KPbInCl6 in P-31c / r2SCAN+rVV10 shifted to the HSE06 gap / absorption threshold for vertical transitions at α = 1 μm⁻¹: 4.87 eV / calculated blueshift of the absorption onset from the bandgap: 0.13 eV / absorption threshold for vertical transitions at α = 10 μm⁻¹: 4.90 eV / α_dir(589 nm): 0.00 per μm / theoretical maximum power conversion efficiency of a 0.5 μm thick solar cell from direct absorption: 0.0 %
Li2Al2CrSbO8 in Cm / r2SCAN+U shifted to the HSE06 gap / absorption threshold for vertical transitions at α = 1 μm⁻¹: 4.77 eV / calculated blueshift of the absorption onset from the bandgap: 0.46 eV / absorption threshold for vertical transitions at α = 10 μm⁻¹: 6.07 eV / α_dir(589 nm): 0.00 per μm / theoretical maximum power conversion efficiency of a 0.5 μm thick solar cell from direct absorption: 0.0 %
K3Tl3CdF8 in R-3m / r2SCAN shifted to the HSE06 gap / absorption threshold for vertical transitions at α = 1 μm⁻¹: 4.79 eV / calculated blueshift of the absorption onset from the bandgap: 0.00 eV / absorption threshold for vertical transitions at α = 10 μm⁻¹: 5.00 eV / α_dir(589 nm): 0.00 per μm / theoretical maximum power conversion efficiency of a 0.5 μm thick solar cell from direct absorption: 0.0 %
Dion–Jacobson RbLaNb2O7 in P4/mmm / r2SCAN shifted to the HSE06 gap / absorption threshold for vertical transitions at α = 1 μm⁻¹: 4.33 eV / calculated blueshift of the absorption onset from the bandgap: 1.26 eV / absorption threshold for vertical transitions at α = 10 μm⁻¹: 5.12 eV / α_dir(589 nm): 0.00 per μm / theoretical maximum power conversion efficiency of a 0.5 μm thick solar cell from direct absorption: 0.2 %
MgMn(SeO4)2 in I-4m2 / r2SCAN+U shifted to the HSE06 gap / absorption threshold for vertical transitions at α = 1 μm⁻¹: 4.90 eV / calculated blueshift of the absorption onset from the bandgap: 0.74 eV / absorption threshold for vertical transitions at α = 10 μm⁻¹: 5.56 eV / α_dir(589 nm): 0.00 per μm / theoretical maximum power conversion efficiency of a 0.5 μm thick solar cell from direct absorption: 0.0 %
C20H38N2O8 in P-1 / r2SCAN+rVV10 shifted to the HSE06 gap / absorption threshold for vertical transitions at α = 1 μm⁻¹: 6.39 eV / calculated blueshift of the absorption onset from the bandgap: 0.07 eV / absorption threshold for vertical transitions at α = 10 μm⁻¹: 6.48 eV / α_dir(589 nm): 0.00 per μm / theoretical maximum power conversion efficiency of a 0.5 μm thick solar cell from direct absorption: 0.0 %
FrAs4O6At in P6/mmm / r2SCAN shifted to the HSE06 gap with spin–orbit coupling / absorption threshold for vertical transitions at α = 1 μm⁻¹: 3.40 eV / calculated blueshift of the absorption onset from the bandgap: 0.46 eV / absorption threshold for vertical transitions at α = 10 μm⁻¹: 3.53 eV / α_dir(589 nm): 0.00 per μm / theoretical maximum power conversion efficiency of a 0.5 μm thick solar cell from direct absorption: 1.4 %
CaTiO3 in Cmcm / r2SCAN shifted to the HSE06 gap / absorption threshold for vertical transitions at α = 1 μm⁻¹: 3.94 eV / calculated blueshift of the absorption onset from the bandgap: 0.27 eV / absorption threshold for vertical transitions at α = 10 μm⁻¹: 4.18 eV / α_dir(589 nm): 0.00 per μm / theoretical maximum power conversion efficiency of a 0.5 μm thick solar cell from direct absorption: 0.1 %
Bi2ZnB2O7 in Pba2 / r2SCAN shifted to the HSE06 gap / absorption threshold for vertical transitions at α = 1 μm⁻¹: 4.49 eV / calculated blueshift of the absorption onset from the bandgap: 0.77 eV / absorption threshold for vertical transitions at α = 10 μm⁻¹: 5.05 eV / α_dir(589 nm): 0.00 per μm / theoretical maximum power conversion efficiency of a 0.5 μm thick solar cell from direct absorption: 0.0 %
monoclinic double perovskite Sr2HoSbO6 / r2SCAN shifted to the HSE06 gap (remark: 4f levels left out) / absorption threshold for vertical transitions at α = 1 μm⁻¹: 6.10 eV / calculated blueshift of the absorption onset from the bandgap: 0.39 eV / absorption threshold for vertical transitions at α = 10 μm⁻¹: 6.50 eV / α_dir(589 nm): 0.00 per μm / theoretical maximum power conversion efficiency of a 0.5 μm thick solar cell from direct absorption: 0.0 %
RbKBa2Br6 in R3 / r2SCAN+rVV10 shifted to the HSE06 gap / absorption threshold for vertical transitions at α = 1 μm⁻¹: 5.79 eV / calculated blueshift of the absorption onset from the bandgap: 0.06 eV / absorption threshold for vertical transitions at α = 10 μm⁻¹: 6.52 eV / α_dir(589 nm): 0.00 per μm / theoretical maximum power conversion efficiency of a 0.5 μm thick solar cell from direct absorption: 0.0 %
Cs5(AsO4)F2 in Amm2 / r2SCAN+rVV10 shifted to the HSE06 gap / absorption threshold for vertical transitions at α = 1 μm⁻¹: 5.84 eV / calculated blueshift of the absorption onset from the bandgap: 0.84 eV / absorption threshold for vertical transitions at α = 10 μm⁻¹: 6.78 eV / α_dir(589 nm): 0.00 per μm / theoretical maximum power conversion efficiency of a 0.5 μm thick solar cell from direct absorption: 0.0 %